According to r2SCAN, a neutral vacant Ca site in SrCa2LaPt in P4/mmm (Ca-rich conditions) (remark: ends as Sr on Ca's site beside a vacancy of Sr) has a formation energy of 1.14 eV. According to HSE06, MgCoFeO4 in P4122 has a calculated least direct gap of 3.48 eV. According to r2SCAN, Ti4IrN2 in Cmcm has a field gradient Vzz (Ir) of 21.1 ×10²¹ V/m², a field gradient's asymmetry (Ir) of 0.96, a quadrupole coupling size (Ir) of 417 MHz and a highest NQR line (Ir) of 238 MHz. According to r2SCAN with HSE06 band edges, scandium arsenide on Cd2SeTe (110) (remark: this method failed a lab check: a barrier's change between two contacts on one III–V crystal; this method failed a lab check: a barrier's change between two nitrides or other such compounds on Si or Ge) has an electron barrier of -0.18 eV.